rSCAN gives GaAl$_{5}$P$_{6}$ (space group Cm, No. 8) a hole mass (harmonic mean over directions) of 0.424 m_e. PBE predicts that SnGeSi$_{2}$Te$_{8}$ (space group P3, No. 143) has an energy of formation of 0.19 eV per atom. PBE predicts that AlWMo (space group Imm2, No. 44) has a volume of 15.7 Å³ per atom. LDA predicts that Fe$_{2}$PtPd$_{3}$Ni$_{6}$ (space group Pmm2, No. 25) has a net moment of 0.92 μB per atom.